First-principles data

| Crystal | System | Method | Remark | Result |
|---|---|---|---|---|
| isolated neutral Si–Ga atom pair | lowest-energy electronic solution found, vs. two non-interacting atoms | scalar-relativistic CCSD(T) | not checked against measurements | interaction potential at an internuclear distance of 1.2 Å 28.43 eV; interaction potential at an internuclear distance of 1.3 Å 18.85 eV; interaction potential at an internuclear distance of 1.4 Å 12.18 eV; interaction potential at an internuclear distance of 1.5 Å 7.515 eV; interaction potential at an internuclear distance of 1.6 Å 4.264 eV; interaction potential at an internuclear distance of 1.8 Å 0.558 eV |
| isolated neutral N–Os atom pair | lowest-energy electronic solution found, vs. two non-interacting atoms | scalar-relativistic LDA | not checked against measurements; lacks spin-orbit coupling, which matters here | interaction potential at an internuclear distance of 1.4 Å -5.905 eV; interaction potential at an internuclear distance of 1.5 Å -7.591 eV |
| isolated neutral Sn–Ba atom pair | lowest-energy electronic solution found, vs. two non-interacting atoms | scalar-relativistic ωB97M-V | not checked against measurements | interaction potential at an internuclear distance of 2.4 Å 0.892 eV; interaction potential at an internuclear distance of 2.6 Å -0.010 eV; interaction potential at an internuclear distance of 2.8 Å -0.657 eV |
| isolated neutral Ar–Lu atom pair | lowest-energy electronic solution found, vs. two non-interacting atoms | scalar-relativistic Hartree-Fock | not checked against measurements | interaction potential at an internuclear distance of 2.2 Å 2.413 eV; interaction potential at an internuclear distance of 2.4 Å 1.439 eV; interaction potential at an internuclear distance of 2.6 Å 0.937 eV; interaction potential at an internuclear distance of 2.8 Å 0.635 eV; interaction potential at an internuclear distance of 3 Å 0.417 eV; interaction potential at an internuclear distance of 3.25 Å 0.252 eV |
| isolated neutral Xe–Hf atom pair | lowest-energy electronic solution found, vs. two non-interacting atoms | scalar-relativistic PBE0 | not checked against measurements; lacks spin-orbit coupling, which matters here | interaction potential at an internuclear distance of 3.25 Å 0.152 eV; interaction potential at an internuclear distance of 3.5 Å 0.092 eV |
| isolated neutral Tc–Hg atom pair | lowest-energy electronic solution found, vs. two non-interacting atoms | scalar-relativistic Hartree-Fock | not checked against measurements | interaction potential at an internuclear distance of 0.9 Å 445.6 eV; interaction potential at an internuclear distance of 1 Å 277.3 eV; interaction potential at an internuclear distance of 1.1 Å 177.8 eV; interaction potential at an internuclear distance of 1.2 Å 117.3 eV; interaction potential at an internuclear distance of 1.3 Å 79.67 eV; interaction potential at an internuclear distance of 1.4 Å 55.56 eV |
| isolated neutral B–F atom pair | lowest-energy electronic solution found, vs. two non-interacting atoms | scalar-relativistic CCSD(T) | not checked against measurements | interaction potential at an internuclear distance of 0.05 Å 9367.5 eV; interaction potential at an internuclear distance of 0.07 Å 6008.7 eV; interaction potential at an internuclear distance of 0.1 Å 3615.8 eV; interaction potential at an internuclear distance of 0.125 Å 2554.0 eV; interaction potential at an internuclear distance of 0.15 Å 1878.1 eV; interaction potential at an internuclear distance of 0.2 Å 1102.0 eV |
| isolated neutral Na–Co atom pair | lowest-energy electronic solution found, vs. two non-interacting atoms | scalar-relativistic Hartree-Fock | not checked against measurements | interaction potential at an internuclear distance of 0.45 Å 803.1 eV; interaction potential at an internuclear distance of 0.5 Å 584.8 eV; interaction potential at an internuclear distance of 0.6 Å 334.9 eV; interaction potential at an internuclear distance of 0.7 Å 207.5 eV; interaction potential at an internuclear distance of 0.8 Å 133.4 eV; interaction potential at an internuclear distance of 0.9 Å 85.20 eV |
| isolated neutral Mg–Te atom pair | lowest-energy electronic solution found, vs. two non-interacting atoms | scalar-relativistic Hartree-Fock | not checked against measurements; the basis may hold a barely bound electron too tightly | interaction potential at an internuclear distance of 0.4 Å 2241.8 eV |
| isolated neutral F–Cl atom pair | lowest-energy electronic solution found, vs. two non-interacting atoms | scalar-relativistic ωB97M-V | not checked against measurements | interaction potential at an internuclear distance of 0.35 Å 1006.5 eV; interaction potential at an internuclear distance of 0.4 Å 728.9 eV; interaction potential at an internuclear distance of 0.45 Å 547.8 eV; interaction potential at an internuclear distance of 0.5 Å 421.9 eV; interaction potential at an internuclear distance of 0.6 Å 243.6 eV; interaction potential at an internuclear distance of 0.7 Å 134.3 eV |
| isolated neutral Mg–Fe atom pair | lowest-energy electronic solution found, vs. two non-interacting atoms | scalar-relativistic LDA | not checked against measurements | interaction potential at an internuclear distance of 0.45 Å 849.4 eV; interaction potential at an internuclear distance of 0.5 Å 620.5 eV; interaction potential at an internuclear distance of 0.6 Å 355.6 eV; interaction potential at an internuclear distance of 0.7 Å 219.6 eV; interaction potential at an internuclear distance of 0.8 Å 138.8 eV; interaction potential at an internuclear distance of 0.9 Å 86.35 eV |
| isolated neutral Ca–Zn atom pair | lowest-energy electronic solution found, vs. two non-interacting atoms | scalar-relativistic r2SCAN | not checked against measurements | interaction potential at an internuclear distance of 1.8 Å 5.276 eV; interaction potential at an internuclear distance of 2 Å 2.997 eV; interaction potential at an internuclear distance of 2.2 Å 1.665 eV; interaction potential at an internuclear distance of 2.4 Å 0.952 eV; interaction potential at an internuclear distance of 2.6 Å 0.555 eV; interaction potential at an internuclear distance of 2.8 Å 0.194 eV |
| isolated neutral Cs–Au atom pair | lowest-energy electronic solution found, vs. two non-interacting atoms | scalar-relativistic Hartree-Fock | not checked against measurements | interaction potential at an internuclear distance of 0.4 Å 9118.7 eV; interaction potential at an internuclear distance of 0.45 Å 6388.1 eV; interaction potential at an internuclear distance of 0.5 Å 4635.6 eV; interaction potential at an internuclear distance of 0.6 Å 2601.4 eV; interaction potential at an internuclear distance of 0.7 Å 1513.8 eV; interaction potential at an internuclear distance of 0.8 Å 920.5 eV |
| isolated neutral Be–Na atom pair | lowest-energy electronic solution found, vs. two non-interacting atoms | scalar-relativistic r2SCAN | not checked against measurements | interaction potential at an internuclear distance of 1.2 Å 8.579 eV; interaction potential at an internuclear distance of 1.3 Å 6.678 eV; interaction potential at an internuclear distance of 1.4 Å 5.255 eV; interaction potential at an internuclear distance of 1.5 Å 4.130 eV; interaction potential at an internuclear distance of 1.6 Å 3.219 eV; interaction potential at an internuclear distance of 1.8 Å 1.875 eV |
| an isolated pair of neutral O and In atoms | lowest electronic state found, relative to the separate atoms | scalar-relativistic LDA | not checked against measurements | interaction potential at an internuclear distance of 1.8 Å -4.870 eV |
| isolated neutral Ne–Y atom pair | lowest-energy electronic solution found, vs. two non-interacting atoms | scalar-relativistic Hartree-Fock | not checked against measurements | interaction potential at an internuclear distance of 0.5 Å 822.4 eV; interaction potential at an internuclear distance of 0.6 Å 475.6 eV; interaction potential at an internuclear distance of 0.7 Å 274.8 eV; interaction potential at an internuclear distance of 0.8 Å 165.0 eV; interaction potential at an internuclear distance of 0.9 Å 104.2 eV; interaction potential at an internuclear distance of 1 Å 68.98 eV |
| isolated neutral Cl–Tc atom pair | lowest-energy electronic solution found, vs. two non-interacting atoms | scalar-relativistic MP2 | not checked against measurements; less sure, as one determinant describes the pair poorly | interaction potential at an internuclear distance of 2 Å -2.655 eV |
| isolated neutral V–Xe atom pair | lowest-energy electronic solution found, vs. two non-interacting atoms | scalar-relativistic PBE0 | not checked against measurements | interaction potential at an internuclear distance of 0.3 Å 7894.9 eV; interaction potential at an internuclear distance of 0.35 Å 5340.1 eV; interaction potential at an internuclear distance of 0.4 Å 3763.5 eV; interaction potential at an internuclear distance of 0.45 Å 2734.7 eV; interaction potential at an internuclear distance of 0.5 Å 2003.4 eV; interaction potential at an internuclear distance of 0.6 Å 1095.8 eV |
| isolated neutral Na–Sr atom pair | lowest-energy electronic solution found, vs. two non-interacting atoms | scalar-relativistic PBE0 | not checked against measurements | interaction potential at an internuclear distance of 0.2 Å 7994.5 eV; interaction potential at an internuclear distance of 0.25 Å 5011.7 eV; interaction potential at an internuclear distance of 0.3 Å 3278.3 eV; interaction potential at an internuclear distance of 0.35 Å 2234.6 eV; interaction potential at an internuclear distance of 0.4 Å 1586.1 eV; interaction potential at an internuclear distance of 0.45 Å 1166.8 eV |
| isolated neutral Ca–Ba atom pair | lowest-energy electronic solution found, vs. two non-interacting atoms | scalar-relativistic r2SCAN | not checked against measurements | interaction potential at an internuclear distance of 2.2 Å 3.099 eV; interaction potential at an internuclear distance of 2.4 Å 1.509 eV; interaction potential at an internuclear distance of 2.6 Å 0.657 eV; interaction potential at an internuclear distance of 2.8 Å 0.173 eV; interaction potential at an internuclear distance of 3 Å -0.087 eV; interaction potential at an internuclear distance of 3.25 Å -0.192 eV |
| isolated neutral P–Sb atom pair | lowest-energy electronic solution found, vs. two non-interacting atoms | scalar-relativistic PBE0 | not checked against measurements; the basis may hold a barely bound electron too tightly | interaction potential at an internuclear distance of 0.4 Å 2632.3 eV |
| isolated neutral Zn–Re atom pair | lowest-energy electronic solution found, vs. two non-interacting atoms | scalar-relativistic Hartree-Fock | not checked against measurements; lacks spin-orbit coupling, which matters here | interaction potential at an internuclear distance of 1.6 Å 15.55 eV; interaction potential at an internuclear distance of 1.8 Å 7.733 eV; interaction potential at an internuclear distance of 2 Å 4.038 eV; interaction potential at an internuclear distance of 2.2 Å 2.259 eV; interaction potential at an internuclear distance of 2.4 Å 1.347 eV; interaction potential at an internuclear distance of 2.6 Å 0.853 eV |
| an isolated pair of neutral Sc and Ru atoms | lowest electronic state found, relative to the separate atoms | scalar-relativistic r2SCAN | not checked against measurements | interaction potential at an internuclear distance of 1.2 Å 33.14 eV; interaction potential at an internuclear distance of 1.3 Å 17.17 eV; interaction potential at an internuclear distance of 1.4 Å 7.359 eV; interaction potential at an internuclear distance of 1.5 Å 1.565 eV; interaction potential at an internuclear distance of 1.6 Å -1.640 eV; interaction potential at an internuclear distance of 1.8 Å -3.802 eV |
| isolated neutral B–I atom pair | lowest-energy electronic solution found, vs. two non-interacting atoms | scalar-relativistic CCSD(T) | not checked against measurements | interaction potential at an internuclear distance of 0.2 Å 5132.9 eV; interaction potential at an internuclear distance of 0.25 Å 3210.9 eV; interaction potential at an internuclear distance of 0.3 Å 2117.6 eV; interaction potential at an internuclear distance of 0.35 Å 1471.6 eV; interaction potential at an internuclear distance of 0.4 Å 1067.7 eV; interaction potential at an internuclear distance of 0.45 Å 796.4 eV |
| isolated neutral Mg–Cu atom pair | lowest-energy electronic solution found, vs. two non-interacting atoms | scalar-relativistic MP2 | not checked against measurements | interaction potential at an internuclear distance of 0.15 Å 11624.6 eV; interaction potential at an internuclear distance of 0.2 Å 6664.1 eV; interaction potential at an internuclear distance of 0.25 Å 4257.6 eV; interaction potential at an internuclear distance of 0.3 Å 2786.8 eV; interaction potential at an internuclear distance of 0.35 Å 1878.2 eV; interaction potential at an internuclear distance of 0.4 Å 1309.8 eV |
| an isolated pair of neutral Al and Ag atoms | lowest electronic state found, relative to the separate atoms | scalar-relativistic CCSD(T) | not checked against measurements | interaction potential at an internuclear distance of 0.2 Å 10966.5 eV; interaction potential at an internuclear distance of 0.25 Å 6730.6 eV; interaction potential at an internuclear distance of 0.3 Å 4437.9 eV; interaction potential at an internuclear distance of 0.35 Å 3097.6 eV; interaction potential at an internuclear distance of 0.4 Å 2204.9 eV; interaction potential at an internuclear distance of 0.45 Å 1581.6 eV |
| isolated neutral Cl–Ru atom pair | lowest-energy electronic solution found, vs. two non-interacting atoms | scalar-relativistic MP2 | not checked against measurements; less sure, as one determinant describes the pair poorly | interaction potential at an internuclear distance of 0.3 Å 5328.9 eV |
| isolated neutral Sc–Ag atom pair | lowest-energy electronic solution found, vs. two non-interacting atoms | scalar-relativistic r2SCAN | not checked against measurements | interaction potential at an internuclear distance of 0.6 Å 976.8 eV; interaction potential at an internuclear distance of 0.7 Å 554.4 eV; interaction potential at an internuclear distance of 0.8 Å 323.6 eV; interaction potential at an internuclear distance of 0.9 Å 197.1 eV; interaction potential at an internuclear distance of 1 Å 124.3 eV; interaction potential at an internuclear distance of 1.1 Å 79.92 eV |
| an isolated pair of neutral B and Cl atoms | lowest electronic state found, relative to the separate atoms | scalar-relativistic Hartree-Fock | not checked against measurements | interaction potential at an internuclear distance of 0.07 Å 10975.7 eV; interaction potential at an internuclear distance of 0.1 Å 6514.4 eV; interaction potential at an internuclear distance of 0.125 Å 4590.3 eV; interaction potential at an internuclear distance of 0.15 Å 3407.7 eV; interaction potential at an internuclear distance of 0.2 Å 2081.9 eV; interaction potential at an internuclear distance of 0.25 Å 1367.4 eV |
| isolated neutral Kr–Lu atom pair | lowest-energy electronic solution found, vs. two non-interacting atoms | scalar-relativistic PBE0 | not checked against measurements | interaction potential at an internuclear distance of 3.75 Å 0.022 eV |
| isolated neutral Nb–La atom pair | lowest-energy electronic solution found, vs. two non-interacting atoms | scalar-relativistic ωB97M-V | not checked against measurements | interaction potential at an internuclear distance of 0.8 Å 633.2 eV; interaction potential at an internuclear distance of 0.9 Å 401.1 eV; interaction potential at an internuclear distance of 1 Å 260.5 eV; interaction potential at an internuclear distance of 1.1 Å 168.5 eV; interaction potential at an internuclear distance of 1.2 Å 109.9 eV; interaction potential at an internuclear distance of 1.3 Å 71.03 eV |
| an isolated pair of neutral B and Mg atoms | lowest electronic state found, relative to the separate atoms | scalar-relativistic PBE0 | not checked against measurements | interaction potential at an internuclear distance of 1.3 Å 8.423 eV; interaction potential at an internuclear distance of 1.4 Å 5.677 eV; interaction potential at an internuclear distance of 1.5 Å 3.642 eV; interaction potential at an internuclear distance of 1.6 Å 2.195 eV; interaction potential at an internuclear distance of 1.8 Å 0.582 eV; interaction potential at an internuclear distance of 2 Å -0.235 eV |